DFT results

Crystal, Symmetry, System, Method, Remark, Result
La2YPt2, No. 127, "neutral platinum-site vacancy, 30 atoms/cell", HSE06, -, D(E) averaged from about 0.4 eV below to about 0.4 eV above EF 0.818 states/eV per atom
HfTiNbPd(110) surface, No. 99, 9.2 Å thick film, MVS, -, workfunction 4.3 eV
ordered Sc0.125In0.75Ga0.125N, No. 12, "neutral indium-site vacancy (site 2 of 3), 32 atoms/cell", r2SCAN, -, net spin magnetisation per cell 3 μ_B; largest local magnetic moment (spin contribution) 0.433 μ_B
K2MnHgCl6(110) surface, No. 2, 3.6 Å thick film, PBEsol, not the ground state, surface energy per unit area 0.2 J/m²
Sc3Ir2Zn, No. 123, "neutral iridium-on-scandium antisite defect (14-fold site), 24 atoms/cell", r2SCAN, -, D(E) averaged from about 0.4 eV below to about 0.4 eV above EF 0.398 states/eV per atom
HfNb11, No. 12, "neutral niobium-site vacancy (site 5 of 5), Nb-rich case, periodic cell with 36 atoms", HSE06, doubtful: it includes the strain energy of another functional's geometry, ΔEf 2.9 eV
Hf2VS4Te2, No. 12, "free-standing 2D crystal, 2 ML", BEEF-vdW, doubtful, D(E) averaged from about 0.2 eV below to about 0.2 eV above EF 0.510 states/eV per atom
Ge3O4, -, "(010) film, about 12 Å thick, with S for the outermost O", PBEsol, -, valence band maximum below the vacuum level 4.8 eV
ZrCu3(0001) surface, No. 194, 10.4 Å thick film, r2SCAN, -, computed Eg 0.0 eV
La3Ga4Cl, I4/mcm, "F substituting for Cl, 1 in 4", HSE06, -, substitution energy -1.5 eV
InGa5PAs5, P2, "Fe substituting for Ga (site 2 of 3), 1 in 10", PET-OMat-S (machine-learned potential), -, substitution energy 1.6 eV
ordered In0.25Al0.75P0.25As0.75(11-20) surface, No. 160, 10.1 Å thick film, PBEsol, -, conduction band minimum below the vacuum level 4.5 eV
SrTaIr2Al, No. 119, "zinc substitutional on aluminum, 1 of 5 replaced", PBEsol, -, substitution energy 1.0 eV
Pd3AuSb8, No. 148, -, r2SCAN, -, cell parameter a 9.285 Å; c 11.40 Å; theoretical density 8.722 g/cm^3; ⟨dNN⟩ 2.706 Å; closest atom–atom distance 2.693 Å
zinc-blende MgSe, F-43m, "Sb substituting for Mg, 1 in 27", LDA, doubtful: it includes the strain energy of another functional's geometry, substitution energy 4.3 eV
Co2NiAl, I-4m2, "(100) surface, 5.4 Å film", LDA, -, D(E) averaged from about 0.2 eV below to about 0.2 eV above EF 1.313 states/eV per atom; spin polarization near EF -66.58 %; largest local magnetic moment (spin contribution) 1.648 μ_B